First-principles data

r2SCAN+rVV10 shifted to the HSE06 gap predicts that Ca3 Cu2 Mg2 Sb4 [No. 164] has a long-wavelength index of refraction of 3.25, an ε$_{inf}$ of 10.5, a refractive index at 589 nm of 4.15, a birefringence in the long-wavelength limit of 0.125, a birefringence (λ = 589 nm) of 0.341 and a direct-transition absorption onset at α = 1 × 10⁴ cm⁻¹ of 1.80 eV.
DFT-r2SCAN gives Cu1 Pd1 Pt1 Sn1 [No. 216] (remark: elastically unstable) a C11 of 170 GPa, a C12 of 177 GPa and a C44 of 72.2 GPa.
DFT-r2SCAN gives Rh5 Sn1 Zr2 [No. 55] an absorption cross section per unit volume of a small sphere in water from 400 to 700 nm of 8.2 μm²/μm³ and an absorption cross section per unit volume of a small sphere in water from 700 to 1350 nm of 3.0 μm²/μm³.
r2SCAN shifted to the HSE06 gap predicts that As4 Ca3 Cu3 O16 [No. 5] has a long-wavelength index of refraction of 1.75, an ε$_{inf}$ of 3.05, a refractive index at 589 nm of 1.78, a birefringence in the long-wavelength limit of 0.079, a birefringence (λ = 589 nm) of 0.092 and an Abbe value of 33.